Calculated properties

We ran RPBE on B at the Σ5 (001) twist GB in fcc Ir (0.74 nm² per solute atom) (remark: only its sign in r2SCAN was checked against measurements) and found that its Rice-Wang strengthening energy per solute atom (positive = strengthening, negative = embrittling), solute in its most stable site on either fracture surface is -0.93 eV.